Simulation summary

Calculations on Ga2Si3O9 (space group P63/mcm) with DFT-r2SCAN yield an ε_inf of 3.22, a frequency of the lowest-lying optic mode at the zone centre of 60 cm-1 and a maximum zone-center phonon frequency with LO-TO splitting of 1209 cm-1.

Calculations on Ru16Si15Sb (space group Fm-3m) with DFT-r2SCAN yield a net spin moment of 0.00 μB/atom.

With r2SCAN+rVV10, we obtain for RbLiSe (space group P4/nmm) a net spin moment of 0.00 μB/atom.

With DFT-HSE06, we obtain for perovskite BiInO3 (space group Pna2_1) a calculated band gap Eg of 4.23 eV.

Calculations on the (010) surface of Nd3SbSe2 (space group Immm) with DFT-r2SCAN yield a vacuum work function of 2.92 eV.

Calculations on La2Ni7 (space group R-3m) with DFT-r2SCAN yield an incompressibility of 131 GPa.

Calculations on MgZnSnO4 (space group Imma) with DFT-r2SCAN yield a shear modulus G of 75 GPa and an elastic modulus (E) of 195 GPa.

Calculations on the (11-20) surface of MgZnTeS (space group P3m1) with r2SCAN+rVV10 yield a surface energy γ of 0.49 J m-2.